Simulation summary

| crystal | symmetry | system | method | remark | ε_s | experiment |
|---|---|---|---|---|---|---|
| ZrGeO4 | P4/nbm | - | PBEsol | - | 21.0 | - |
| orthorhombic Ba2SnTiO6 | Amm2 | using the Pb2SnTiO6 cell parameters | PBE | - | 21.5 | - |
| tetragonal MgZnO2 | P4/mmm | uniaxial strain ε = -1% along [100] | LDA | - | 14.7 | - |
| type-VIII clathrate Si | - | uniaxial strain ε = +3.6% along [001] | PBE | - | 12.3 | unstrained Si (amorphous): static permittivity 11.7 (298 K) |
| monoclinic InGaAl2N4 | Pm | - | PBEsol | - | 10.1 | - |
| trigonal Zn2SSe | P3m1 | - | PBE | - | 9.9 | - |
| rhombohedral KBiTe2 | R-3m | - | PBE | doubtful | 33.3 | - |
| rock-salt RbI | Fm-3m | - | PBE | - | 5.7 | static permittivity 5 (NaCl type) |